{"compound": "cubic ZrIrCoAl", "space_group": "F-43m, cubic", "method": "HSE12s", "computed bandgap [eV]": 0.00}